DFT results

three-reactant thermal ALD of molybdenum on the Mo(110) facet, with a MoCl4 dose, then an O2 dose, then a NH3 dose, doses: 10 Pa for 2 s then 100 Pa for 10 s then 100 Pa for 10 s, with 5 s purges by a mean-field microkinetic model on r²SCAN+rVV10//rev-vdW-DF2 (worse than guessing on published processes) (remark: this model missed its lab check; saturation is unsure, as dense layers rebuild the surface; no growth of Mo, with solid MoO2 favoured; that may be false, as this functional puts deposition too far uphill) -> net growth per cycle (GPC) of Mo at 100 °C 0.00 atoms/nm², net growth per cycle (GPC) of Mo at 200 °C 0.00 atoms/nm², net growth per cycle (GPC) of Mo at 300 °C 0.00 atoms/nm², net growth per cycle (GPC) of Mo at 400 °C 0.00 atoms/nm²